Simulation summary

formula; space group; system; functional; remark; result
ScMnSi; -; (100) slab, about 8 Å thick (on the ordered crystal's own axes), with Cr for the outermost Mn; DFT-PBEsol; -; "electronic density of states near the Fermi level (within about 0.2 eV) 0.873 states/eV per atom; spin polarization ratio near the Fermi energy 6.89 %; maximum spin magnetic moment on a single atom 2.386 μ_B"
Sr2Pd4P3; I-4m2, #119; Cl_P defect (4-fold site), 1 in 15; MACE-MPA-0 (machine-learned potential); -; substitution energy E_sub 0.40 eV
SbTeCl; P3m1, #156; 2D sheet, 1 layer; LDA+SOC; -; electron effective mass m* 0.14 m₀
BaSr2CrF8; P-1, #2; -; LDA+U; -; "calculated largest spacing between adjacent energy levels near the Fermi level 3.195 eV; calculated highest occupied to lowest unoccupied eigenvalue gap 3.195 eV"
Ca3Nb3Ir6Al2Zn; F222, #22; -; MACE-MPA-0 (machine-learned potential); -; "G_H 32.86 GPa; Young's modulus (Voigt–Reuss–Hill average) 89.26 GPa; frequency of the highest optical mode at Γ in the computed cell 269.0 cm^-1; formation energy referenced to the I-4m2 phases of CaNbIr2Al and CaNbIr2Zn -2.836 meV per atom; ν (Hill average) 0.358; polycrystalline longitudinal sound velocity 3.955 km s⁻¹"
CaIrGaAl; R3m; (11-20) surface, 17.1 Å film; DFT (r2SCAN); -; "mean nearest-neighbour (NN) spacing 2.603 angstrom; geometric slab thickness excluding atomic radii 15.13 angstrom; minimum interatomic distance 2.406 angstrom"
Ta5Nb2Co6; R-3m, #166; -; DFT-PBEsol; -; lowest optical phonon frequency at Γ (imaginary shown as negative) 79.43 cm^-1
CsPbInCl6; P312, #149; Sn_In defect, 25% Sn; TM; -; "total spin magnetic moment of the cell 1.001 μ_B; maximum spin magnetic moment on a single atom 0.329 μ_B"
Nb3VS12; P1, #1; -; MACE-MPA-0 (machine-learned potential); doubtful: it includes the strain energy of another functional's geometry; formation energy -0.72 eV/atom
MgSc5Ni4(101) slab; P4/mmm, #123; 12.4 Å film; DFT (LDA); doubtful: it includes the strain energy of another functional's geometry; γ_surf 2.00 J/m2
K2Na2HgAs2(11-20) slab; R-3m, #166; 8.0 Å film; hybrid DFT (HSE06); -; electron affinity 2.46 eV
InFeGa; Cmcm, #63; -; PET-OMat-S (machine-learned potential); -; volume 17.8 Å3/atom
Ni3Sn2; R-3m; (10-11) surface, 13.2 Å film; hybrid DFT (HSE06); -; calculated energy band gap 0.00 eV
Fe3Pd2Ni2; P-1, #2; -; DFT (r2SCAN); -; volume 12.6 Å3/atom
MoCu3Se4; P-43m, #215; S_Se defect, 1 in 16; HSEsol; -; electronic density of states near the Fermi level (within about 0.4 eV) 0.585 states/eV per atom
Ag4TeO5(001) slab; I4/m, #87; 3.9 Å film; DFT (r2SCAN); -; ionization potential 6.03 eV
Nb2Ru3In; P4/mmm; (110) surface, 9.0 Å film; hybrid DFT (HSE06); -; calculated energy band gap 0.00 eV
Ta6Nb; R-3; (10-10) surface, 10.6 Å film; DFT (r2SCAN); -; γ_surf 2.66 J/m2
Mg2Ir2Si; C2/m; Ag substituting for Ir, 1 in 12; DFT-PBEsol; -; electronic density of states near the Fermi level (within about 0.4 eV) 0.372 states/eV per atom
IrPt2Al3; I4/mmm, #139; neutral V_Al defect (next to 4 Al, 4 Ir and 4 Pt), 24-atom cell, from the pure elements; rev-vdW-DF2; doubtful: it includes the strain energy of another functional's geometry; formation enthalpy 1.80 eV
CaMg2S3(010) slab; Immm, #71; 5.4 Å film; hybrid DFT (HSE06); -; calculated energy band gap 4.14 eV
molybdenum mononitride (MoN); P3m1, #156; Sb_Mo defect, 1 in 18; DFT (r2SCAN); -; "a-axis length 2.880 angstrom; c-axis length 2.883 angstrom; avg. dopant–NN distance (6 neighbors) 2.371 angstrom; relative change in volume per atom 2.783 %"
RhPd3(100) slab; I4/mmm, #139; 7.7 Å film; DFT-PBEsol; -; calculated energy band gap 0.00 eV
ZrCoC; P-62m, #189; neutral V_Co defect, 27-atom cell, from the pure elements; r2SCAN+rVV10; doubtful: it includes the strain energy of another functional's geometry; formation enthalpy 0.29 eV